Calculated properties

We ran SevenNet-l3i5 (machine-learned potential) on AsCl6Li2Rb (No. 148) and found that its K0 is 14 GPa.